Formula & Space group & Theory & Shortest Pd–Ga bond length [Å] & Shortest Mn–Pd bond length [Å] \\
\hline
GaPd3Mn2 & Cmmm & r2SCAN & 2.63 & 2.67 \\